[r2SCAN+rVV10] Si0.51Mg0.49O1.51 glass (remark: a learned potential made the glass; this method failed its lab check; its conductivities tend to be low): κ_AF at 600 K = 1.27 W m⁻¹ K⁻¹
[r2SCAN+rVV10] Hf0.42Te0.58O2 glass (remark: a learned potential made the glass; this method failed its lab check; its conductivities tend to be low): κ_AF at 600 K = 0.629 W m⁻¹ K⁻¹